{"compound": "TaMoCo5Al", "space_group": "Amm2", "system": "neutral Al-on-Co antisite (site 3 of 3), 32-atom cell", "method": "DFT (PBEsol)", "density of states within about 0.4 eV of the Fermi level [states/eV per atom]": 0.852}
{"compound": "Ti3C2As", "space_group": "P63/mmc", "system": "silicon incorporated on the carbon sublattice, 1 of 16 replaced", "method": "HSE06 hybrid DFT", "density of states within about 0.4 eV of the Fermi level [states/eV per atom]": 0.345}
{"compound": "intermetallic HfCuAl5", "space_group": "P4/mmm", "system": "neutral boron at an interstitial site, supercell of 28 atoms", "method": "DFT (PBEsol)", "density of states within about 0.4 eV of the Fermi level [states/eV per atom]": 0.403}
{"compound": "intermetallic Mg2Ir3Zn6", "space_group": "C2/m", "method": "DFT (PBEsol)", "density of states within about 0.4 eV of the Fermi level [states/eV per atom]": 0.387}
{"compound": "In3GaTe3S", "space_group": "P1", "method": "DFT-LDA", "density of states within about 0.4 eV of the Fermi level [states/eV per atom]": 0.400}
{"compound": "Ca3YAl8", "space_group": "P3m1", "method": "r2SCAN-L", "density of states within about 0.4 eV of the Fermi level [states/eV per atom]": 0.519}
{"compound": "Ta5C2N3", "space_group": "Cm", "system": "Zr substituting for Ta (site 5 of 5), 1 in 15", "method": "HSE06 hybrid DFT", "density of states within about 0.4 eV of the Fermi level [states/eV per atom]": 0.366}
{"compound": "D022 Pd3In", "system": "tungsten incorporated on the indium sublattice, 1 of 8 replaced", "method": "r2SCAN+SOC", "density of states within about 0.4 eV of the Fermi level [states/eV per atom]": 0.463}